HfCoCuAl (P3m1) by r²SCAN -> theoretical density 9.57 g/cm3, E_hull (compound itself excluded from the hull) 7 meV/atom, cohesive energy (E_coh) 5.09 eV per atom, density of states at the Fermi energy 0.27 per eV per atom
Tl₂AuNbO₄ (Amm2) by r2SCAN+rVV10 -> enthalpy of formation -1.6 eV per atom
Ca₂Si (Fm3̄m) by HSE06+D3 -> calculated band gap 1.0 eV [lab value: Ca2Si (Pnma): band gap = 0.9 eV (298 K)]
SrAg2As2 (I4/mmm) by r2SCAN+rVV10 -> enthalpy of formation -0.5 eV per atom